DFT results

a free-standing (100) film of 8 cation layers cut from tetragonal (P42/nmc) Hf0.5Zr0.5O2 (indexed on a 3.6 × 3.6 × 5.2 Å cell, Hf and Zr in alternate planes, at -3% biaxial strain, bare) was studied in r2SCAN+rVV10 (remark: not checked against measurements; the film left that phase as it relaxed, and what it became depends on the search), where its half the slab's total excess 2D stress along the 5.03 Å lattice vector (tensile positive) equals -0.89 N/m, its excess in-plane normal force per unit width per face perpendicular to the 5.03 Å cell edge (positive in tension) equals 12.99 N/m and its excess shear stress abs(σ12) per slab surface (axis 1 along the 5.03 Å lattice vector) equals 0.02 N/m. Within HISS, hydrogen at an interstitial site near the junction of monoclinic-phase HfO₂(001) and amorphous SiO₂ (0.6 Å into the monoclinic HfO2 from interface 2, bonded to 1 O at charge +2, bonded to 1 Hf + 1 Si at charge -1) (remark: one site in one model; its depth differs with its charge; the same calculation in HSE06 missed its lab check) is found to have an Et − EV (+2/+1, m-HfO₂) of 0.12 eV and an Et − EV (+1/-1, m-HfO₂) of 4.84 eV. The reaction CHO2* → H* + CO2 at a full inhibitor layer of HCOOH (bound by HCOOH → CHO2* + ½ H2; 5.6 per nm²) on bare TiN(100) (1.78 nm² cell) was studied in transition-state theory on rev-vdW-DF2//r2SCAN+rVV10 (remark: r2SCAN+rVV10 missed its lab check on layers' densities and losses), where its Arrhenius activation energy of the gaseous product's desorption step, 250 °C equals 0.56 eV and its lg(k_des/s⁻¹) for gaseous product desorption, T = 250 °C equals 9.9. wurtzite Al₀.₆₇Sc₀.₃₃N containing 16.7 at.% boron relative to total cations ((0001) film at +2% biaxial strain, one quasi-random Al24Sc16B8N48 cell, single domain) was studied in DFT-LDA (remark: not checked against measurements), where its e33 equals 3.24 C/m2, its e31 equals -0.51 C/m2, its e15 equals -0.20 C/m2 and its e31,eff of a substrate-clamped thin film equals -3.00 C/m2. Within r2SCAN+rVV10, a restructured bare (001) surface of monoclinic HfO₂ following exchange of 0.9 oxygen atoms per nm² for 2 F apiece (1.05 nm² cell) (remark: a rebuilt layer, which a real surface needn't reach) is found to have a vacuum-level shift ΔE_vac from the unmodified surface, with the slab-interior potential as reference of -0.08 eV. the reaction Ta(C2H4)I4* → TaI4* + C2H4* on Al-terminated Al3Ta(110) was studied in rev-vdW-DF2 (remark: this method puts whole depositions too far uphill), where its ΔEr (each adsorbed species calculated separately) equals -0.71 eV. Within LC-ωPBE-D3(BJ)/SMD//B3LYP-D4 with no outer waters and a literature proton hydration energy, the acid dissociation [WO(C₆H₆O₇)(OH)₂] ⇌ [WO₂(C₆H₆O₇)(OH)]⁻ + H⁺ in water (ligand, in any protonation state: citrate) (remark: the same calculation in ωB97M-V/SMD missed its lab check; the method's mean absolute error on like measurements is 4.1 log units) is found to have an ionisation constant pKa at 25 °C of 1.5. Within r2SCAN+rVV10//rev-vdW-DF2, the reaction Ru(PhEt)(chd)* + O* → Ru(chd)* + cyclo[C(CH2CH3)(O)CHCHCHCHCH]* on Ru(0001) (PhEt: ethylbenzene, chd: 1,3-cyclohexadiene) (remark: the same calculation in rev-vdW-DF2 missed its lab check; the path may rise further; only an estimate, as no saddle converged) is found to have an activation barrier with respect to the separately adsorbed reactants of 2.30 eV. The reaction CH(CH3)2* → H* + C3H6(g) (β-hydride elimination; the group's β H atom goes to a surface Ge atom that is two bonds from its site) at the two atoms of one dimer (Ge-CH(CH3)2 and Ge-H) on otherwise clean Si(001)-2×1, with its top layer of Ge (2.36 nm² cell) was studied in r2SCAN+rVV10 (remark: a state with two lone dangling bonds may have a lower, spin-polarized form), where its post-step minus pre-step surface dipole moment per cell (outward positive, any released gas excluded) equals -0.17 e Å. The As–Al complex (As_Si–Al_Si) in low quartz (SiO₂) (charge +1, spin 1/2, about C1 symmetry, nucleus: O with 1 Si at 1.68 Å and 1 Al at 1.81 Å, with the most spin) was studied in DD-PBE0 on HSE06 geometries (remark: HSE06, which gave the structure, may spread the hole too far), where its a_iso(¹⁷O) equals -61.6 MHz, its b(¹⁷O) in A∥ = a + 2b equals -131 MHz, its ¹⁷O quadrupolar coupling constant CQ equals -14.6 MHz and its spin-up minus spin-down electron count in the atom's Voronoi cell equals 0.864 electrons. Within HSE06 on r2SCAN geometries, an O atom (bonded to 2 In and 1 Ga at 1.86 to 2.13 Å) in amorphous In-Ga-Zn-O (In:Ga:Zn = 3:1:2) (defect-free, quenched sample 5) (remark: such values missed their lab check; a learned potential made the glass) is found to have a ¹⁷O quadrupole coupling constant (C_Q) of 4.92 MHz. the gas-phase dissociative ionization e⁻ + BH(NH2)2 → B(NH2)2⁺ + H + 2 e⁻ was studied in PBE0-D3(BJ)//ωB97X-D3(BJ) (remark: not checked against measurements), where its thermochemical threshold at 0 K equals 10.26 eV. Antisite mixing between the sublattices of orthorhombic TiSi in Pnma, orthorhombic (long-range order parameter 0.75, where 1 is ordered and 0 random) was studied in r2SCAN on PBEsol geometries (remark: run without spin, though such a defect may be magnetic; the lattice partly rebuilt itself on relaxing; a cell changed shape, which a film might not allow), where its approximate percentage of the projected density of states at EF on Ti atoms equals 93 % and its approximate percentage of the projected density of states at EF on Si atoms equals 7 %. the aqueous cleavage of the Ge-Ge bond of Ge(GeH3)(OH)2-GeH3 (a cluster model of germanium) by two HF (3 further explicit waters, etchant at 1 mol/L, its parts already together, associative path) was studied in PBE0-D3(BJ)/SMD//B3LYP-D4 (remark: this method missed its lab check; a lower path may exist; ωB97M-V's barriers for Ge and SiGe are far above those from measured etch rates), where its ΔG‡ at 25 °C (maximum rise in G from the reactants or any prior minimum) equals 145.1 kJ mol⁻¹ and its lg(k/s⁻¹) per bond from Eyring theory at 25 °C and c(preassociated etchant) = 1 mol/L equals -12.6. Within LAK on r2SCAN geometries, an O atom (bonded to 2 Ga and 1 Zn; 2.69 Å from the defect) at an O vacancy holding two H (charge +2; as one H on metal and a hydroxyl; the missing O was bonded to 2 In and 2 Zn; nearest metals Zn at 1.8 Å, In at 2.1 Å, In at 2.4 Å, Zn at 3.0 Å and Ga at 3.4 Å) in amorphous In-Ga-Zn oxide (In:Ga:Zn = 1:1:2) (remark: such values missed their lab check; a learned potential made the glass) is found to have a ¹⁷O quadrupole coupling constant (C_Q) of 3.82 MHz. Within r2SCAN meta-GGA, hexagonal Si₃N₄ in P6₃/m, hexagonal (β-Si3N4-type structure, in tension along [2-1-10], other stresses relaxed) is found to have a strain energy at 1% tensile strain of 1.1 meV/atom, a strain energy at 2.5% tensile strain of 6.9 meV/atom, a strain energy at 5% tensile strain of 27.7 meV/atom, a strain energy at 7.5% tensile strain of 62.0 meV/atom, a strain energy at 10% tensile strain of 108.9 meV/atom and a strain energy at 12.5% tensile strain of 167.6 meV/atom.